Simulation summary

We ran r²SCAN+U on monoclinic CuMnO2 (remark: without scattering by spins) and found that its lattice thermal conductivity along the a axis at room temperature from the Boltzmann transport equation with r2SCAN+U is 10.45 W/mK, its r2SCAN+U phonon thermal conductivity in the b direction at room temperature from the Boltzmann transport equation is 28.74 W/mK, its r²SCAN+U Boltzmann transport lattice thermal conductivity κ_lat along [001] at room temperature is 29.73 W/mK, its phonon thermal conductivity κph in the direction where it is highest, from the Boltzmann equation with r2SCAN+U at room temperature is 30.42 W/mK and its average lattice thermal conductivity of the isotopically pure crystal at room temperature (BTE, r2SCAN+U) is 23.39 W/mK.
We ran phonons alone in r²SCAN, at 300 K on InHf4N3 (space group R3m, no. 160) and found that its mean free path of conduction electrons at room temperature with the r2SCAN meta-GGA is 6.5 nm.
When Sc5NbRu6 (space group Immm, no. 71) is calculated with isotropic Eliashberg theory in r²SCAN, the r2SCAN superconducting transition temperature from isotropic Eliashberg theory including any spin-orbit correction is 0.0 K.
We ran r2SCAN on Lu11Sn10 (space group I4/mmm, no. 139) and found that its atomic volume is 25.6 Å³/atom.
When Ti5Sn3O (space group P63/mcm, no. 193) is calculated with r2SCAN, the modulus of rigidity (G) is 70 GPa and the modulus of elasticity in tension is 177 GPa.
We ran HSE06 on Ba4Bi2O (space group I4mm, no. 107) and found that its lattice thermal conductivity along the most conductive direction at room temperature from the Boltzmann transport equation with HSE06 is 1.46 W/mK.
We ran perturbation theory (r²SCAN) on Al2SnTe (space group I-42d, no. 122) and found that its optical dielectric constant (AMSET input) is 11.4.
When spinel ZnGa2O4 is calculated with HSE06, the calculated direct band gap is 4.61 eV and the calculated band gap including spin-orbit coupling is 4.40 eV.
When BaGaAlO4 (space group C2, no. 5) is calculated with r2SCAN, the formation energy per atom is -2.88 eV per atom.
We ran r2SCAN on the (111) surface of Zr3Rh5 (space group Cmcm) and found that its E_vac − EF is 4.39 eV.
We ran Boltzmann equation in the hybrid HSE06+D3 on ordered Hg0.5Zn0.5SnAs2 (space group I-4, no. 82) (temperature: 300) (remark: k-mesh untested) and found that its direction-averaged lattice thermal conductivity κ_lat at room temperature from the HSE06 phonon BTE is 4.60 W/mK, its lattice thermal conductivity along the least conductive direction at room temperature (BTE, HSE06) is 4.12 W/mK and its HSE06 Boltzmann-transport lattice thermal conductivity anisotropy (highest/lowest direction) at room temperature is 1.17.
When MgIr7 (space group Fm-3m, no. 225) is calculated with r2SCAN, the net spin moment is 0.00 μ_B/atom.
We ran r2SCAN on SrTeO3 (space group P21/c, no. 14) and found that its modulus of rigidity (G) is 28 GPa and its modulus of elasticity in tension is 71 GPa.
We ran PBEsol on Sc2Fe3Si (space group P63/mmc, no. 194) and found that its highest spin polarisation of the phonon-limited conductivity along any direction is 0.00 %, its unsigned mean current spin polarisation with phonon scattering alone is 0.00 % and its phonon-limited electrical resistivity at room temperature in the lowest-resistivity direction is 61.73 μΩ cm.
We ran r²SCAN+rVV10 on Mg(OH)F (space group Pnma, no. 62) and found that its net spin moment is 0.00 μ_B/atom.
When thiogallate-type CdAl2Se4 is calculated with DD-r²SCANH with spin-orbit coupling, the difference between the lowest direct and fundamental band gaps (E_dir − Eg) in DD-r2SCANH is 0.00 eV.